Calculated properties

## Bi1 Mg2 Sb1 Sr1 (P3m1)
r²SCAN+rVV10 and r²SCAN results
strongest Raman line: 67 cm-1
strongest Raman line percent of area: 36
strongest Raman line efficiency: 1200 ×10⁻⁹ per cm per sr
total Raman efficiency: 3300 ×10⁻⁹ per cm per sr
mean electronic permittivity: 9.28

## Bi3 O2 Se3 (I4/mmm)
r²SCAN and r²SCAN+rVV10 results
remark: has imaginary modes
highest polar longitudinal frequency: 480 cm-1

## Mg2 Nb1 O6 Sc1 (R3)
r2SCAN results
rms displacement along one axis at 0 K (Mg): 0.050 Å
rms displacement along one axis at 0 K (Sc): 0.040 Å
rms displacement along one axis at 0 K (Nb): 0.032 Å
rms displacement along one axis at 0 K (O): 0.053 Å

## arsenopyrite-type RuAsS
HSE06+SOC results
undoped carriers of each sign (900 K): 3.3e+16 per cm³